Simulation summary

We ran DFT-HSE06 on ZrSrN2 [I-42d] (at 1.5 gigapascals) and found that its volume is 17.4 Å³ per atom.
We ran MACE-MPA-0+D3(BJ) (machine-learned potential) on C10H6B2F4N4 [C2/m] (at 4 gigapascals) (remark: without LO-TO splitting) and found that its top optical phonon is 3466 cm⁻¹.
We ran DFT-PBEsol on NaFeF3 [Cmcm] and found that its net moment is 0.80 μB per atom.
We ran MACE-MPA-0 (machine-learned potential) on AgTiHf [P4/nmm] and found that its volume is 18.8 Å³ per atom.
We ran rSCAN on ZnRhCo2C [P4/mmm] and found that its net moment is 0.39 μB per atom.
In experiments on unstrained WO3 (P21/c), the band gap is 2.7 eV (indirect). When alpha-WO3 [P4/nmm] ([001]–[100] shear strain: +2.25%) is calculated with N12-SX, the theoretical band gap is 1.99 eV.
When Ga2Sb4N3P3 [P3m1] is calculated with GAM, the density of states within about 0.4 eV of the Fermi level is 0.369 states/eV per atom.
We ran rVV10 on C4H9PO4S [Pc] (remark: doubtful: the cell isn't fully relaxed) and found that its volume is 10.8 Å³ per atom.
We ran WC on Cu2AgPTe4 [I-42m] and found that its shear modulus (Hill average) is 17.92 GPa, its Young's modulus (Hill average) is 48.88 GPa, its elastic constant C11 is 76.54 GPa, its elastic constant C12 is 54.36 GPa, its elastic constant C13 is 52.62 GPa and its elastic constant C33 is 67.79 GPa.
We ran DFT-PBEsol on Sc5Ge3 [P63/mcm] (ε_biax = -1.5% in the (0001) plane) and found that its volume is 19.1 Å³ per atom.
When niccolite (NiAs) (biaxially strained by +3% in the (10-10) plane, cell otherwise fixed) is calculated with revTPSS, the density of states within about 0.2 eV of the Fermi level is 0.580 states/eV per atom, the mean Fermi velocity is 5.475 10⁵ m/s, the energy relative to the unstrained cell is 23.06 meV/atom and the mean in-plane stress, positive in tension is 8.395 GPa.
When Pt9Mn2Mg [P4/mmm] is calculated with DFT-PBEsol, the energy of formation is -0.41 eV per atom.
When AuScSrSe3 [P21/m] is calculated with PET-OMAD-S (machine-learned potential), the bulk modulus is 49 GPa.
When MgCdGe [F-43m] (+1.5% uniaxial strain along [111]) is calculated with DFT-r2SCAN, the theoretical band gap is 0.00 eV.
We ran GFN1-xTB (tight binding) on Sn5Ge10C [P3m1] and found that its volume is 25.2 Å³ per atom.
We ran DFT-HSE06 on AuAgCs2Cl5F [Fmm2] and found that its lattice constant a is 10.56 Å, its lattice constant b is 11.51 Å, its lattice constant c is 10.03 Å, its density is 4.177 g/cm³ and its mean distance to the nearest neighbour is 2.521 Å.
We ran r2SCAN+rVV10 on Zn4FePtScLa [Amm2] and found that its density of states within about 0.2 eV of the Fermi level is 0.610 states/eV per atom, its spin polarisation near the Fermi level is -15.48 % and its largest spin moment on one atom is 2.692 μB.
We ran PET-OMat-S (machine-learned potential) on NiPtCoFe [Pmmm] (+0.5% [010] uniaxial strain) and found that its volume is 12.4 Å³ per atom.
When AlScHgSe2Te2 [C2] (constrained to the HgAlGaSe2Te2 lattice) is calculated with DFT-HSE06, the theoretical smallest direct gap is 1.936 eV.
We ran r2SCAN-L on CoZrLiSi [F-43m] (constrained to the LiZrIrSi lattice) (remark: doubtful) and found that its mean electron mass is 2.86 electron masses.
We ran DFT-PBEsol on TiPbBa2O6 [Fm-3m] (biaxially strained by +3% in the (001) plane, cell otherwise fixed) (remark: doubtful) and found that its mean electron mass is 0.35 electron masses.
We ran DFT-PBEsol on Al2Ag4La [I4/mmm] and found that its density of states within about 0.2 eV of the Fermi level is 0.412 states/eV per atom.
When AlGa5P2Sb4 [C2] is calculated with PET-MAD-S 1.6 (machine-learned potential), the bulk modulus is 57 GPa.
We ran HSE06+BSE on Ca2Sc2O5 [C2/m] and found that its binding energy of the lowest direct exciton is 0.689 eV, its energy of the lowest bright exciton is 4.551 eV and its refractive index at 589 nm with excitons is 2.022.